- BaCs2Te2 in P-3m1: r2SCAN+rVV10 crystallographic density D_x 4.44 g/cm3, signed distance to the hull of all other phases (positive above) 111 meV/atom, cohesive energy 3.25 eV atom⁻¹
- Na2TlTaSe4 in Fmm2: DFT-r2SCAN crystallographic density D_x 5.53 g/cm3, cohesive energy 3.80 eV atom⁻¹
- WHgBa2O6 in R-3: DFT-r2SCAN crystallographic density D_x 8.31 g/cm3, signed distance to the hull of all other phases (positive above) 39 meV/atom, cohesive energy 5.36 eV atom⁻¹
- Li2TeCl6 in Pnnm: r2SCAN+rVV10 crystallographic density D_x 2.91 g/cm3, signed distance to the hull of all other phases (positive above) 28 meV/atom, cohesive energy 2.88 eV atom⁻¹
- Li5B2H2 in P-6m2: DFT-r2SCAN crystallographic density D_x 0.92 g/cm3, signed distance to the hull of all other phases (positive above) 88 meV/atom, cohesive energy 3.00 eV atom⁻¹, N(E_F) 0.16 per eV per atom
- Mg2PCl in R-3m: DFT-r2SCAN crystallographic density D_x 2.36 g/cm3
- PtRh3Ba2 in R-3m: DFT-r2SCAN crystallographic density D_x 10.54 g/cm3, cohesive energy 4.71 eV atom⁻¹, N(E_F) 0.782 per eV per atom
- CaRhH2 in P4/mmm: DFT-r2SCAN crystallographic density D_x 5.26 g/cm3, signed distance to the hull of all other phases (positive above) 9 meV/atom, cohesive energy 3.67 eV atom⁻¹, N(E_F) 0.21 per eV per atom
- BiSbI2 in C2/m: r2SCAN+rVV10 crystallographic density D_x 6.18 g/cm3, signed distance to the hull of all other phases (positive above) 32 meV/atom, cohesive energy 2.37 eV atom⁻¹
- InMg2 in I4_1/amd: DFT-r2SCAN crystallographic density D_x 4.04 g/cm3, signed distance to the hull of all other phases (positive above) 12 meV/atom, cohesive energy 2.06 eV atom⁻¹, N(E_F) 0.33 per eV per atom
- GaZn4LiO6 in C222: DFT-r2SCAN crystallographic density D_x 5.26 g/cm3, signed distance to the hull of all other phases (positive above) 13 meV/atom, cohesive energy 4.10 eV atom⁻¹
- TlCs2SbI6 in C2/m: r2SCAN+rVV10 crystallographic density D_x 4.74 g/cm3, signed distance to the hull of all other phases (positive above) 33 meV/atom, cohesive energy 2.56 eV atom⁻¹